Simulation summary

PET-OMAD-S (machine-learned potential) gives a neutral In monovacancy (site 4 of 5) in trigonal In5AlN2As4 [P3m1] (pure-element reservoirs, 36-atom supercell) a formation energy of 1.6 eV.

DFT (PBEsol) predicts that orthorhombic KNaAg2I4 [I222] has a median energy of the optical transitions of 5.731 eV.

rMS-RPBEl gives orthorhombic Ba2TaRuO6 [Cmmm] a density of states within about 0.4 eV of the Fermi level of 0.203 states/eV per atom, a spin polarisation near the Fermi level of -19.19 % and a largest spin moment on one atom of 0.721 μB.

BEEF-vdW gives rhombohedral Sr4IrO6 [R-3c] a largest spin moment on one atom of 0.590 μB.

HSE06 hybrid DFT predicts that a neutral Ir interstitial in monoclinic Y4Ir4Ga [C2/m] (pure-element reservoirs, 27-atom supercell) (remark: doubtful: it includes the strain energy of another functional's geometry) has a formation energy of 1.3 eV.

DFT (PBEsol) predicts that rhombohedral BaCu4P2 [R-3m] has an elastic constant C33 of 157.8 GPa, an elastic constant C44 of 34.73 GPa, a Poisson's ratio (Hill average) of 0.368, a longitudinal speed of sound in a polycrystal of 4.543 km/s, a transverse speed of sound in a polycrystal of 2.076 km/s and an elastic Debye temperature of 275.9 K.

PET-OMat-S (machine-learned potential) gives hexagonal La2RuCo3 [P63/mmc] a volume of 17 Å³/atom.

DFT (PBEsol) gives an As substitutional on Te in cubic Be3ZnTe4 [P-43m] (1 out of 32) a calculated widest gap near the Fermi level of 1.738 eV and a calculated gap between filled and empty levels of 0.000 eV.